Relaxed structures from a DFT study of MgCp2 adsorbed on fluorinated rutile SnO2(110), with 4.7 terminal F and 4.7 bridging F per nm²

They can include metastable forms and reference structures, such as a clean host or a free molecule. Learned potentials proposed many of the starting structures, and made any amorphous part.

A slab (C10F24H10MgO84Sn48), relaxed in r2SCAN+rVV10 with the first 78 atoms held:
177
Lattice="11.7086 0 0 4.0184 10.9974 0 0 0 35" pbc="T T F"
F 2.622 1.834 5.001
F 5.241 3.667 5.001
F 7.865 5.499 5.001
F 10.487 7.33 5.001
F 13.108 9.16 5.001
F 4.019 10.996 5
F 7.162 0.92 5.77
F 9.783 2.751 5.77
F 12.404 4.586 5.769
F 3.317 6.419 5.77
F 5.939 8.251 5.77
F 8.559 10.085 5.769
Sn 11.705 0.003 6.897
Sn 2.618 1.837 6.897
Sn 5.239 3.67 6.898
Sn 7.86 5.502 6.898
Sn 10.481 7.336 6.897
Sn 13.102 9.168 6.897
O 9.626 0.186 7.003
O 4.697 1.655 7.011
O 12.247 2.019 7.004
O 7.318 3.487 7.01
O 3.159 3.853 7.006
O 9.939 5.321 7.011
O 5.781 5.686 7.006
O 12.559 7.154 7.012
O 8.402 7.519 7.005
O 3.473 8.987 7.01
O 11.023 9.352 7.005
O 6.094 10.82 7.011
Sn 5.851 0.004 7.1
Sn 8.472 1.837 7.101
Sn 11.093 3.67 7.098
Sn 13.714 5.503 7.1
Sn 4.627 7.336 7.1
Sn 7.248 9.169 7.099
O 7.161 0.921 8.353
O 9.782 2.755 8.352
O 12.402 4.587 8.352
O 3.316 6.42 8.352
O 5.937 8.254 8.352
O 8.558 10.087 8.352
O 11.704 0.006 8.982
O 2.617 1.838 8.983
O 5.239 3.671 8.984
O 7.86 5.503 8.984
O 10.481 7.336 8.983
O 13.102 9.17 8.983
Sn 1.308 0.92 10.277
Sn 3.929 2.753 10.277
Sn 6.55 4.586 10.278
Sn 9.171 6.419 10.278
Sn 11.792 8.252 10.277
Sn 14.413 10.085 10.277
O 9.217 0.771 10.363
Sn 7.162 0.921 10.416
O 5.106 1.071 10.364
O 11.839 2.604 10.364
Sn 9.783 2.753 10.415
O 7.727 2.903 10.363
O 2.751 4.437 10.364
Sn 12.404 4.586 10.414
O 10.348 4.736 10.364
O 5.373 6.27 10.362
Sn 3.317 6.42 10.415
O 12.969 6.569 10.362
O 7.994 8.103 10.363
Sn 5.938 8.252 10.415
O 3.882 8.402 10.363
O 10.614 9.936 10.362
Sn 8.559 10.085 10.415
O 6.503 10.235 10.362
O 11.706 0.004 11.594
O 2.618 1.837 11.595
O 5.239 3.671 11.595
O 7.86 5.504 11.595
O 10.482 7.336 11.595
O 13.102 9.169 11.594
O 7.161 0.922 12.471
O 9.774 2.749 12.467
O 12.397 4.583 12.457
O 3.324 6.426 12.458
O 5.945 8.259 12.468
O 8.558 10.087 12.471
Sn 11.706 0.005 13.63
Sn 2.617 1.837 13.627
Sn 5.24 3.671 13.627
Sn 7.86 5.504 13.631
Sn 10.48 7.337 13.627
Sn 13.103 9.171 13.626
O 9.651 0.154 13.724
O 4.672 1.691 13.733
O 12.269 1.988 13.716
O 7.294 3.523 13.728
O 3.182 3.822 13.712
O 9.916 5.353 13.719
Sn 13.715 5.504 13.737
O 5.804 5.655 13.717
O 12.539 7.186 13.715
O 8.425 7.485 13.724
O 3.452 9.02 13.719
O 11.048 9.316 13.729
O 6.07 10.854 13.728
Sn 5.851 0.005 13.783
Sn 8.47 1.836 13.789
Sn 11.085 3.665 13.762
Sn 4.636 7.343 13.766
Sn 7.25 9.171 13.789
O 7.162 0.92 15.103
O 9.792 2.758 15.107
O 12.413 4.588 15.067
O 3.312 6.413 15.071
O 5.931 8.246 15.11
O 8.559 10.085 15.104
O 11.706 0.008 15.726
O 2.599 1.859 15.72
O 5.226 3.697 15.72
O 7.856 5.509 15.726
O 10.488 7.319 15.719
O 13.118 9.156 15.718
Sn 3.935 2.745 16.943
Sn 11.785 8.263 16.941
Sn 1.309 0.92 16.967
Sn 6.552 4.586 16.965
Sn 9.167 6.425 16.965
Sn 14.411 10.093 16.964
O 9.243 0.745 17.111
O 5.083 1.103 17.096
O 7.705 2.939 17.109
Sn 12.399 4.586 17.102
O 10.347 4.778 17.135
Sn 3.316 6.427 17.109
O 12.949 6.596 17.139
O 8.012 8.071 17.118
O 3.843 8.418 17.142
O 10.636 9.904 17.101
O 6.477 10.268 17.113
Sn 7.161 0.922 17.179
O 11.878 2.594 17.153
Sn 9.778 2.755 17.184
O 2.769 4.414 17.165
O 5.367 6.23 17.161
Sn 5.939 8.257 17.188
Sn 8.559 10.087 17.181
F 11.706 0.006 18.323
F 2.625 1.852 18.326
F 5.232 3.665 18.319
F 7.861 5.503 18.323
F 10.497 7.33 18.323
F 13.102 9.16 18.318
F 7.168 0.912 19.092
F 9.823 2.798 19.101
F 12.479 4.708 19.124
F 3.155 6.375 19.135
F 5.883 8.23 19.106
F 8.556 10.088 19.094
H 3.707 4.038 19.96
H 11.897 8.296 20.258
Mg 13.571 5.653 20.385
H 2.256 2.01 20.913
C 3.314 3.951 20.963
C 12.277 7.601 20.991
H 10.609 6.094 21.139
C 2.641 2.838 21.491
C 11.566 6.442 21.497
H 14.224 8.481 21.548
C 13.479 7.712 21.679
H 4.393 5.593 22.012
C 3.699 4.765 22.06
C 12.331 5.87 22.505
C 13.522 6.655 22.648
C 2.59 2.96 22.916
H 12.081 4.996 23.084
C 3.229 4.118 23.272
H 2.498 6.612 23.479
H 2.113 2.257 23.581
H 3.355 4.507 24.271

A slab (C10F24H10MgO84Sn48), relaxed in r2SCAN+rVV10 with the first 78 atoms held:
177
Lattice="11.7086 0 0 4.0184 10.9974 0 0 0 35" pbc="T T F"
F 2.622 1.834 5.001
F 5.241 3.667 5.001
F 7.865 5.499 5.001
F 10.487 7.33 5.001
F 13.108 9.16 5.001
F 4.019 10.996 5
F 7.162 0.92 5.77
F 9.783 2.751 5.77
F 12.404 4.586 5.769
F 3.317 6.419 5.77
F 5.939 8.251 5.77
F 8.559 10.085 5.769
Sn 11.705 0.003 6.897
Sn 2.618 1.837 6.897
Sn 5.239 3.67 6.898
Sn 7.86 5.502 6.898
Sn 10.481 7.336 6.897
Sn 13.102 9.168 6.897
O 9.626 0.186 7.003
O 4.697 1.655 7.011
O 12.247 2.019 7.004
O 7.318 3.487 7.01
O 3.159 3.853 7.006
O 9.939 5.321 7.011
O 5.781 5.686 7.006
O 12.559 7.154 7.012
O 8.402 7.519 7.005
O 3.473 8.987 7.01
O 11.023 9.352 7.005
O 6.094 10.82 7.011
Sn 5.851 0.004 7.1
Sn 8.472 1.837 7.101
Sn 11.093 3.67 7.098
Sn 13.714 5.503 7.1
Sn 4.627 7.336 7.1
Sn 7.248 9.169 7.099
O 7.161 0.921 8.353
O 9.782 2.755 8.352
O 12.402 4.587 8.352
O 3.316 6.42 8.352
O 5.937 8.254 8.352
O 8.558 10.087 8.352
O 11.704 0.006 8.982
O 2.617 1.838 8.983
O 5.239 3.671 8.984
O 7.86 5.503 8.984
O 10.481 7.336 8.983
O 13.102 9.17 8.983
Sn 1.308 0.92 10.277
Sn 3.929 2.753 10.277
Sn 6.55 4.586 10.278
Sn 9.171 6.419 10.278
Sn 11.792 8.252 10.277
Sn 14.413 10.085 10.277
O 9.217 0.771 10.363
Sn 7.162 0.921 10.416
O 5.106 1.071 10.364
O 11.839 2.604 10.364
Sn 9.783 2.753 10.415
O 7.727 2.903 10.363
O 2.751 4.437 10.364
Sn 12.404 4.586 10.414
O 10.348 4.736 10.364
O 5.373 6.27 10.362
Sn 3.317 6.42 10.415
O 12.969 6.569 10.362
O 7.994 8.103 10.363
Sn 5.938 8.252 10.415
O 3.882 8.402 10.363
O 10.614 9.936 10.362
Sn 8.559 10.085 10.415
O 6.503 10.235 10.362
O 11.706 0.004 11.594
O 2.618 1.837 11.595
O 5.239 3.671 11.595
O 7.86 5.504 11.595
O 10.482 7.336 11.595
O 13.102 9.169 11.594
O 7.171 0.933 12.462
O 9.792 2.759 12.473
O 12.41 4.582 12.475
O 3.319 6.412 12.475
O 5.928 8.244 12.47
O 8.546 10.083 12.46
Sn 11.699 0.002 13.633
Sn 2.613 1.831 13.616
Sn 5.247 3.673 13.615
Sn 7.865 5.508 13.633
Sn 10.484 7.336 13.633
Sn 13.102 9.167 13.633
Sn 5.853 0.005 13.725
O 9.642 0.154 13.733
O 4.674 1.688 13.732
O 12.27 1.982 13.736
O 7.303 3.523 13.725
O 9.92 5.356 13.739
O 5.809 5.652 13.736
O 12.536 7.188 13.742
O 8.428 7.493 13.732
O 3.446 9.017 13.739
O 11.044 9.322 13.723
O 6.066 10.846 13.725
Sn 8.484 1.848 13.773
Sn 11.098 3.671 13.792
O 3.189 3.811 13.765
Sn 13.715 5.501 13.787
Sn 4.624 7.331 13.791
Sn 7.234 9.161 13.766
O 7.136 0.923 15.086
O 9.785 2.744 15.125
O 12.405 4.586 15.118
O 3.316 6.417 15.116
O 5.946 8.247 15.119
O 8.566 10.11 15.076
O 2.621 1.782 15.716
O 5.291 3.647 15.712
O 7.877 5.51 15.737
O 10.468 7.367 15.744
O 13.078 9.193 15.744
O 15.708 10.995 15.739
Sn 3.91 2.781 16.857
Sn 1.298 0.902 16.976
Sn 6.571 4.591 16.971
Sn 9.186 6.413 16.989
Sn 11.795 8.248 16.985
Sn 14.413 10.07 16.988
Sn 7.189 0.926 17.111
O 11.879 2.563 17.142
O 7.709 2.921 17.147
O 2.777 4.399 17.106
O 5.398 6.222 17.133
O 12.948 6.596 17.149
Sn 8.544 10.058 17.094
O 6.492 10.257 17.127
O 9.223 0.726 17.195
Sn 9.802 2.751 17.204
Sn 12.407 4.586 17.193
O 10.339 4.764 17.158
Sn 3.316 6.418 17.189
O 8.033 8.079 17.182
Sn 5.932 8.235 17.198
O 3.857 8.421 17.152
O 10.617 9.932 17.223
O 5.067 1.126 17.32
F 2.706 1.792 18.345
F 5.25 3.596 18.329
F 7.868 5.495 18.348
F 4.021 10.99 18.35
F 10.485 7.354 18.36
F 13.085 9.17 18.36
F 9.761 2.722 19.129
F 12.492 4.506 19.119
F 3.351 6.303 19.111
F 5.975 8.284 19.119
F 8.474 10.338 19.12
F 6.925 1.066 19.151
Mg 5.058 1.105 19.583
H 3.314 3.916 19.748
C 3.45 3.278 20.611
H 10.449 9.776 20.786
H 5.602 3.366 20.937
H 1.308 2.862 21.098
C 4.638 2.939 21.196
C 2.342 2.759 21.394
C 10.226 10.572 21.485
H 8.054 10.457 21.643
H 8.273 0.344 21.946
C 8.988 10.944 21.895
C 7.212 0.407 22.139
C 2.837 2.183 22.508
C 4.327 2.318 22.539
C 5.109 1.046 22.909
C 6.59 1.264 22.968
H 2.271 1.694 23.29
H 4.572 3.089 23.288
H 7.054 2.034 23.569
H 4.74 0.689 23.881

A slab (C10F24H10MgO84Sn48), relaxed in r2SCAN+rVV10 with the first 78 atoms held:
177
Lattice="11.7086 0 0 4.0184 10.9974 0 0 0 35" pbc="T T F"
F 2.622 1.834 5.001
F 5.241 3.667 5.001
F 7.865 5.499 5.001
F 10.487 7.33 5.001
F 13.108 9.16 5.001
F 4.019 10.996 5
F 7.162 0.92 5.77
F 9.783 2.751 5.77
F 12.404 4.586 5.769
F 3.317 6.419 5.77
F 5.939 8.251 5.77
F 8.559 10.085 5.769
Sn 11.705 0.003 6.897
Sn 2.618 1.837 6.897
Sn 5.239 3.67 6.898
Sn 7.86 5.502 6.898
Sn 10.481 7.336 6.897
Sn 13.102 9.168 6.897
O 9.626 0.186 7.003
O 4.697 1.655 7.011
O 12.247 2.019 7.004
O 7.318 3.487 7.01
O 3.159 3.853 7.006
O 9.939 5.321 7.011
O 5.781 5.686 7.006
O 12.559 7.154 7.012
O 8.402 7.519 7.005
O 3.473 8.987 7.01
O 11.023 9.352 7.005
O 6.094 10.82 7.011
Sn 5.851 0.004 7.1
Sn 8.472 1.837 7.101
Sn 11.093 3.67 7.098
Sn 13.714 5.503 7.1
Sn 4.627 7.336 7.1
Sn 7.248 9.169 7.099
O 7.161 0.921 8.353
O 9.782 2.755 8.352
O 12.402 4.587 8.352
O 3.316 6.42 8.352
O 5.937 8.254 8.352
O 8.558 10.087 8.352
O 11.704 0.006 8.982
O 2.617 1.838 8.983
O 5.239 3.671 8.984
O 7.86 5.503 8.984
O 10.481 7.336 8.983
O 13.102 9.17 8.983
Sn 1.308 0.92 10.277
Sn 3.929 2.753 10.277
Sn 6.55 4.586 10.278
Sn 9.171 6.419 10.278
Sn 11.792 8.252 10.277
Sn 14.413 10.085 10.277
O 9.217 0.771 10.363
Sn 7.162 0.921 10.416
O 5.106 1.071 10.364
O 11.839 2.604 10.364
Sn 9.783 2.753 10.415
O 7.727 2.903 10.363
O 2.751 4.437 10.364
Sn 12.404 4.586 10.414
O 10.348 4.736 10.364
O 5.373 6.27 10.362
Sn 3.317 6.42 10.415
O 12.969 6.569 10.362
O 7.994 8.103 10.363
Sn 5.938 8.252 10.415
O 3.882 8.402 10.363
O 10.614 9.936 10.362
Sn 8.559 10.085 10.415
O 6.503 10.235 10.362
O 11.706 0.004 11.594
O 2.618 1.837 11.595
O 5.239 3.671 11.595
O 7.86 5.504 11.595
O 10.482 7.336 11.595
O 13.102 9.169 11.594
O 7.153 0.913 12.473
O 9.768 2.749 12.461
O 12.411 4.598 12.46
O 3.327 6.425 12.47
O 5.944 8.247 12.475
O 8.561 10.078 12.475
Sn 11.707 0.004 13.632
Sn 2.617 1.835 13.633
Sn 5.232 3.667 13.632
Sn 7.855 5.496 13.615
Sn 10.489 7.338 13.616
Sn 13.106 9.174 13.633
O 9.651 0.16 13.733
O 4.67 1.685 13.739
O 12.267 1.99 13.723
O 7.289 3.514 13.725
Sn 11.092 3.669 13.724
O 3.175 3.819 13.732
O 9.916 5.353 13.732
O 5.803 5.647 13.737
O 12.545 7.189 13.725
O 3.453 9.022 13.739
O 11.05 9.317 13.737
O 6.07 10.853 13.742
Sn 5.848 -0.001 13.793
Sn 8.458 1.829 13.772
Sn 2.017 5.513 13.766
Sn 4.632 7.337 13.791
O 8.431 7.476 13.765
Sn 7.25 9.167 13.787
O 7.17 0.914 15.125
O 9.789 2.778 15.084
O 12.378 4.588 15.077
O 3.318 6.409 15.12
O 5.939 8.252 15.116
O 8.559 10.083 15.119
O 11.691 0.035 15.744
O 2.593 1.859 15.744
O 5.225 3.655 15.736
O 7.864 5.446 15.712
O 10.531 7.312 15.716
O 13.113 9.179 15.739
Sn 9.15 6.445 16.858
Sn 1.31 0.915 16.985
Sn 3.928 2.736 16.989
Sn 6.537 4.567 16.969
Sn 11.812 8.253 16.977
Sn 14.427 10.078 16.988
Sn 9.767 2.728 17.109
O 7.715 2.924 17.144
Sn 12.434 4.59 17.096
O 5.409 6.228 17.132
O 12.951 6.586 17.129
O 8.02 8.065 17.107
O 10.639 9.883 17.142
O 9.257 0.749 17.194
Sn 7.156 0.901 17.204
O 5.081 1.087 17.159
O 11.841 2.6 17.222
O 2.759 4.391 17.183
Sn 3.334 6.417 17.198
Sn 5.939 8.251 17.189
O 3.872 8.431 17.152
Sn 8.558 10.081 17.194
O 6.484 10.262 17.15
O 10.307 4.79 17.322
F 5.244 3.659 18.347
F 7.924 5.465 18.327
F 10.491 7.237 18.346
F 11.709 0.02 18.36
F 2.599 1.839 18.36
F 13.112 9.158 18.35
F 7.2 0.93 19.128
F 9.723 3.017 19.148
F 12.193 4.748 19.123
F 3.275 6.394 19.119
F 6.034 8.177 19.111
F 8.605 9.972 19.12
Mg 10.328 4.782 19.584
H 8.282 7.373 19.754
C 8.83 7.022 20.618
H 12.025 2.673 20.782
H 8.011 5.027 20.927
H 9.951 8.89 21.121
C 8.738 5.788 21.195
C 9.693 7.881 21.41
C 11.354 3.154 21.482
H 12.211 5.153 21.65
H 9.92 1.478 21.935
C 11.43 4.444 21.896
C 10.226 2.495 22.132
C 9.422 5.859 22.542
C 10.059 7.213 22.521
C 10.348 4.687 22.909
C 9.634 3.371 22.964
H 8.61 5.889 23.287
H 10.708 7.574 23.309
H 8.752 3.199 23.564
H 10.808 4.908 23.884

A slab (C10F24H10MgO84Sn48), relaxed in r2SCAN+rVV10 with the first 78 atoms held:
177
Lattice="11.7086 0 0 4.0184 10.9974 0 0 0 35" pbc="T T F"
F 2.622 1.834 5.001
F 5.241 3.667 5.001
F 7.865 5.499 5.001
F 10.487 7.33 5.001
F 13.108 9.16 5.001
F 4.019 10.996 5
F 7.162 0.92 5.77
F 9.783 2.751 5.77
F 12.404 4.586 5.769
F 3.317 6.419 5.77
F 5.939 8.251 5.77
F 8.559 10.085 5.769
Sn 11.705 0.003 6.897
Sn 2.618 1.837 6.897
Sn 5.239 3.67 6.898
Sn 7.86 5.502 6.898
Sn 10.481 7.336 6.897
Sn 13.102 9.168 6.897
O 9.626 0.186 7.003
O 4.697 1.655 7.011
O 12.247 2.019 7.004
O 7.318 3.487 7.01
O 3.159 3.853 7.006
O 9.939 5.321 7.011
O 5.781 5.686 7.006
O 12.559 7.154 7.012
O 8.402 7.519 7.005
O 3.473 8.987 7.01
O 11.023 9.352 7.005
O 6.094 10.82 7.011
Sn 5.851 0.004 7.1
Sn 8.472 1.837 7.101
Sn 11.093 3.67 7.098
Sn 13.714 5.503 7.1
Sn 4.627 7.336 7.1
Sn 7.248 9.169 7.099
O 7.161 0.921 8.353
O 9.782 2.755 8.352
O 12.402 4.587 8.352
O 3.316 6.42 8.352
O 5.937 8.254 8.352
O 8.558 10.087 8.352
O 11.704 0.006 8.982
O 2.617 1.838 8.983
O 5.239 3.671 8.984
O 7.86 5.503 8.984
O 10.481 7.336 8.983
O 13.102 9.17 8.983
Sn 1.308 0.92 10.277
Sn 3.929 2.753 10.277
Sn 6.55 4.586 10.278
Sn 9.171 6.419 10.278
Sn 11.792 8.252 10.277
Sn 14.413 10.085 10.277
O 9.217 0.771 10.363
Sn 7.162 0.921 10.416
O 5.106 1.071 10.364
O 11.839 2.604 10.364
Sn 9.783 2.753 10.415
O 7.727 2.903 10.363
O 2.751 4.437 10.364
Sn 12.404 4.586 10.414
O 10.348 4.736 10.364
O 5.373 6.27 10.362
Sn 3.317 6.42 10.415
O 12.969 6.569 10.362
O 7.994 8.103 10.363
Sn 5.938 8.252 10.415
O 3.882 8.402 10.363
O 10.614 9.936 10.362
Sn 8.559 10.085 10.415
O 6.503 10.235 10.362
O 11.706 0.004 11.594
O 2.618 1.837 11.595
O 5.239 3.671 11.595
O 7.86 5.504 11.595
O 10.482 7.336 11.595
O 13.102 9.169 11.594
O 7.17 0.924 12.458
O 9.791 2.758 12.467
O 12.405 4.586 12.47
O 3.317 6.419 12.471
O 5.931 8.246 12.468
O 8.552 10.079 12.458
Sn 11.706 0.004 13.63
Sn 2.617 1.836 13.627
Sn 5.24 3.671 13.627
Sn 7.86 5.503 13.631
Sn 10.481 7.334 13.627
Sn 13.104 9.169 13.626
Sn 5.851 0.003 13.737
O 9.65 0.155 13.719
O 4.676 1.686 13.712
O 12.272 1.985 13.728
O 7.297 3.52 13.716
O 3.186 3.816 13.733
O 9.915 5.354 13.725
O 5.806 5.651 13.728
O 12.536 7.189 13.729
O 8.424 7.485 13.72
O 3.45 9.02 13.724
O 11.046 9.319 13.715
O 6.072 10.85 13.717
Sn 8.482 1.843 13.764
Sn 11.097 3.672 13.788
Sn 13.715 5.503 13.782
Sn 4.625 7.334 13.789
Sn 7.24 9.162 13.766
O 7.153 0.92 15.067
O 9.774 2.749 15.107
O 12.404 4.588 15.103
O 3.317 6.421 15.104
O 5.945 8.259 15.11
O 8.564 10.092 15.071
O 2.632 1.811 15.72
O 5.259 3.649 15.721
O 7.861 5.499 15.726
O 10.466 7.349 15.719
O 13.097 9.186 15.719
O 4.02 10.996 15.725
Sn 3.923 2.763 16.943
Sn 11.8 8.242 16.941
Sn 1.306 0.921 16.965
Sn 6.549 4.587 16.968
Sn 9.174 6.412 16.964
Sn 14.418 10.08 16.965
O 9.219 0.729 17.135
Sn 7.167 0.922 17.102
O 11.861 2.569 17.109
O 2.775 4.405 17.096
O 10.323 4.763 17.112
O 5.399 6.237 17.114
O 12.948 6.601 17.101
O 8.033 8.087 17.143
O 3.865 8.434 17.118
O 10.636 9.909 17.14
Sn 8.56 10.078 17.109
O 5.088 1.093 17.165
Sn 9.788 2.753 17.185
O 7.688 2.914 17.153
Sn 12.405 4.586 17.179
Sn 3.317 6.418 17.18
Sn 5.937 8.248 17.188
O 6.509 10.275 17.161
F 11.705 0.005 18.322
F 2.626 1.843 18.319
F 5.232 3.655 18.327
F 7.86 5.502 18.324
F 10.483 7.346 18.319
F 13.088 9.175 18.323
F 7.085 0.802 19.125
F 9.743 2.709 19.101
F 12.399 4.595 19.091
F 3.32 6.417 19.094
F 5.993 8.276 19.106
F 8.719 10.13 19.135
H 4.14 1.462 19.962
H 11.695 8.222 20.26
Mg 10.009 10.856 20.384
H 5.57 3.501 20.924
C 4.529 1.551 20.966
C 11.31 8.913 20.992
H 12.97 10.428 21.148
C 5.191 2.667 21.498
H 9.365 8.023 21.542
C 12.013 10.075 21.503
C 10.106 8.796 21.677
H 7.476 10.896 22.009
C 4.146 0.731 22.061
C 11.243 10.641 22.509
C 10.055 9.851 22.647
C 5.237 2.544 22.924
H 7.467 0.519 23.091
C 4.606 1.38 23.275
H 9.368 9.887 23.477
H 5.706 3.249 23.593
H 4.48 0.988 24.273

A slab (C10F24H10MgO84Sn48), relaxed in r2SCAN+rVV10 with the first 78 atoms held:
177
Lattice="11.7086 0 0 4.0184 10.9974 0 0 0 35" pbc="T T F"
F 2.622 1.834 5.001
F 5.241 3.667 5.001
F 7.865 5.499 5.001
F 10.487 7.33 5.001
F 13.108 9.16 5.001
F 4.019 10.996 5
F 7.162 0.92 5.77
F 9.783 2.751 5.77
F 12.404 4.586 5.769
F 3.317 6.419 5.77
F 5.939 8.251 5.77
F 8.559 10.085 5.769
Sn 11.705 0.003 6.897
Sn 2.618 1.837 6.897
Sn 5.239 3.67 6.898
Sn 7.86 5.502 6.898
Sn 10.481 7.336 6.897
Sn 13.102 9.168 6.897
O 9.626 0.186 7.003
O 4.697 1.655 7.011
O 12.247 2.019 7.004
O 7.318 3.487 7.01
O 3.159 3.853 7.006
O 9.939 5.321 7.011
O 5.781 5.686 7.006
O 12.559 7.154 7.012
O 8.402 7.519 7.005
O 3.473 8.987 7.01
O 11.023 9.352 7.005
O 6.094 10.82 7.011
Sn 5.851 0.004 7.1
Sn 8.472 1.837 7.101
Sn 11.093 3.67 7.098
Sn 13.714 5.503 7.1
Sn 4.627 7.336 7.1
Sn 7.248 9.169 7.099
O 7.161 0.921 8.353
O 9.782 2.755 8.352
O 12.402 4.587 8.352
O 3.316 6.42 8.352
O 5.937 8.254 8.352
O 8.558 10.087 8.352
O 11.704 0.006 8.982
O 2.617 1.838 8.983
O 5.239 3.671 8.984
O 7.86 5.503 8.984
O 10.481 7.336 8.983
O 13.102 9.17 8.983
Sn 1.308 0.92 10.277
Sn 3.929 2.753 10.277
Sn 6.55 4.586 10.278
Sn 9.171 6.419 10.278
Sn 11.792 8.252 10.277
Sn 14.413 10.085 10.277
O 9.217 0.771 10.363
Sn 7.162 0.921 10.416
O 5.106 1.071 10.364
O 11.839 2.604 10.364
Sn 9.783 2.753 10.415
O 7.727 2.903 10.363
O 2.751 4.437 10.364
Sn 12.404 4.586 10.414
O 10.348 4.736 10.364
O 5.373 6.27 10.362
Sn 3.317 6.42 10.415
O 12.969 6.569 10.362
O 7.994 8.103 10.363
Sn 5.938 8.252 10.415
O 3.882 8.402 10.363
O 10.614 9.936 10.362
Sn 8.559 10.085 10.415
O 6.503 10.235 10.362
O 11.706 0.004 11.594
O 2.618 1.837 11.595
O 5.239 3.671 11.595
O 7.86 5.504 11.595
O 10.482 7.336 11.595
O 13.102 9.169 11.594
O 7.154 0.914 12.473
O 9.768 2.749 12.461
O 12.412 4.598 12.459
O 3.328 6.426 12.47
O 5.945 8.248 12.475
O 8.562 10.078 12.475
Sn 11.709 0.004 13.633
Sn 2.618 1.836 13.633
Sn 5.234 3.668 13.633
Sn 7.856 5.497 13.616
Sn 10.49 7.339 13.616
Sn 13.108 9.175 13.633
O 9.652 0.161 13.733
O 4.671 1.686 13.739
O 12.268 1.99 13.723
O 7.291 3.514 13.725
Sn 11.092 3.669 13.724
O 3.177 3.82 13.732
O 9.917 5.354 13.732
O 5.805 5.648 13.736
O 12.546 7.19 13.725
O 3.454 9.023 13.739
O 11.052 9.318 13.737
O 6.071 10.854 13.742
Sn 5.849 0.001 13.793
Sn 8.459 1.83 13.774
Sn 2.019 5.514 13.765
Sn 4.634 7.338 13.791
O 8.432 7.477 13.765
Sn 7.251 9.168 13.787
O 7.171 0.916 15.126
O 9.79 2.779 15.086
O 12.379 4.588 15.075
O 3.32 6.41 15.119
O 5.941 8.253 15.116
O 8.56 10.085 15.118
O 11.693 0.036 15.744
O 2.595 1.861 15.743
O 5.229 3.657 15.737
O 7.866 5.446 15.713
O 10.532 7.314 15.716
O 13.115 9.182 15.739
Sn 9.152 6.446 16.858
Sn 1.312 0.916 16.985
Sn 3.931 2.738 16.988
Sn 6.54 4.569 16.972
Sn 11.814 8.255 16.975
Sn 14.429 10.081 16.988
Sn 9.77 2.731 17.113
O 7.718 2.926 17.149
Sn 12.437 4.592 17.092
O 5.411 6.23 17.133
O 12.954 6.588 17.125
O 8.022 8.067 17.107
O 10.641 9.884 17.142
O 6.486 10.264 17.149
O 9.26 0.752 17.196
Sn 7.159 0.902 17.205
O 5.084 1.089 17.158
O 11.844 2.602 17.222
O 2.762 4.393 17.181
Sn 3.337 6.419 17.197
Sn 5.941 8.253 17.189
O 3.874 8.432 17.152
Sn 8.56 10.083 17.193
O 10.311 4.792 17.322
F 5.245 3.661 18.348
F 7.927 5.469 18.33
F 10.497 7.239 18.345
F 13.113 9.159 18.35
F 11.712 0.022 18.36
F 2.602 1.841 18.36
F 7.2 0.929 19.129
F 12.202 4.753 19.118
F 3.275 6.396 19.119
F 6.036 8.18 19.111
F 8.605 9.976 19.119
F 9.734 3.026 19.154
Mg 10.34 4.794 19.585
H 8.295 7.395 19.751
C 8.857 7.055 20.611
H 12.063 2.715 20.788
H 8.041 5.065 20.957
H 9.985 8.929 21.074
C 8.775 5.827 21.204
C 9.731 7.924 21.379
C 11.399 3.202 21.49
H 12.255 5.204 21.627
C 11.479 4.495 21.891
H 9.972 1.53 21.976
C 10.279 2.549 22.159
C 9.477 5.916 22.54
C 10.114 7.27 22.493
C 10.408 4.749 22.913
C 9.695 3.433 22.988
H 8.674 5.956 23.295
H 10.774 7.64 23.267
H 8.818 3.266 23.598
H 10.877 4.981 23.88
